Simulation summary

At the EAM (force field) level, Ta4W4Mo3 [C2/m] shows a lowest zone-centre optic mode frequency (negative when imaginary) of 54.28 cm^-1.
According to DFT-PBEsol, chalcopyrite InGaSb$_{2}$ has a lowest zone-centre optic mode frequency (negative when imaginary) of 41.83 cm^-1.